Computed values

r2SCAN on HSE06 geometries run on germanium (Ge), Al_Ge-S_Ge pair, at the measured lattice, charge 0, spin 1/2, about C3v symmetry, nucleus: Ge with 4 Ge at 2.45 to 2.46 Å, 9.78 Å from the atom with the most spin, mean of 3 alike (remark: the cell is far too small for this state; sensitive to the k-mesh; rough, as it's sensitive to the k-mesh; the isotropic part lacks core polarization) finished: isotropic ⁷³Ge hyperfine coupling a = -6.47 MHz, axial ⁷³Ge hyperfine coupling b (A∥ = a + 2b) = -0.11 MHz
r2SCAN on HSE06 geometries run on tetragonal germanium dioxide, Cd_Ge, charge 0, spin 1, about D2h symmetry, nucleus: Ge with 6 O at 1.84 to 1.93 Å, 2.94 Å from the atom with the most spin, mean of 2 alike (remark: the isotropic part lacks core polarization) finished: isotropic ⁷³Ge hyperfine coupling a = 6.41 MHz, axial ⁷³Ge hyperfine coupling b (A∥ = a + 2b) = -0.02 MHz